Calculations on CaSrNF [R3m] (biaxially strained by +0.5% in the (0001) plane) with PBEsol yield an energy relative to the unstrained structure of 0.292 meV per atom and a mean in-plane normal stress in the tension-positive convention of 0.752 GPa.